Crystal	Symmetry	System	Functional	Remark	Result
Dy3S2Cl5	Pnma, No. 62	-	r²SCAN+rVV10	-	volume per atom 22.9 Å3/atom
Ti6Ga2O	Fm-3m	Sc on Ti's site	a hydrogen-like model (on r²SCAN's band mass)	a hydrogen-like estimate	acceptor CTL w.r.t. VBM 0.02 eV; trap depth of the deepest defect level, relative to the nearest band edge 0.02 eV
Cu2InGaSe4	I-4	-	r2SCAN	-	net magnetization 0.00 μB/atom
BaCu9Si4 (114)	I4/mcm, No. 140	-	r2SCAN	-	surface energy per unit area 1.34 J/m²
Bi3MnNb12O36	P1	-	r2SCAN	the magnetic order is undecided	net magnetization 0.08 μB/atom
Zn8CrTa15N32	P1, No. 1	-	HSE06	-	calculated E_gap 1.89 eV
SrCu2Sn2 (40-1)	C2/m, No. 12	-	RPBE	-	RPBE-calculated oxygen adsorption energy ΔE_O* -0.59 eV; CO adsorption energy (RPBE) -0.64 eV; ΔE_O* − ΔE_CO* from RPBE 0.05 eV
Pt5CdAs	P4/mmm, No. 123	-	r2SCAN	-	crystal density 16.86 g cm⁻³; E_hull (compound itself excluded from the hull) -24 meV per atom; cohesion energy 4.92 eV/atom; D(EF) 0.41 per eV per atom
Ra2WO5	Pnma	-	r²SCAN+rVV10	-	calculated E_gap 3.16 eV
MnCo3Ga2	Cmmm, No. 65	-	r2SCAN	-	enthalpy of formation -0.20 eV/atom
Zr3SiN (130)	Cmcm, No. 63	-	r2SCAN	-	workfunction 3.76 eV
Heusler Ni2VAl (110)	-	without spin polarization	PBEsol	-	workfunction 4.61 eV